Calculated properties

compound, space group, system, theory, remark, "distance from the Ca atom to its nearest neighbour, N (charge +1) [Å]", displacement of the Ca atom from the lattice site (charge +1) [Å], "distance from the Ca atom to its nearest neighbour, N (charge -1) [Å]", displacement of the Ca atom from the lattice site (charge -1) [Å]
BN, F-43m, Ca on B's site, HSE06, this charge state isn't settled, 1.93, 0.25, 1.94, 0.03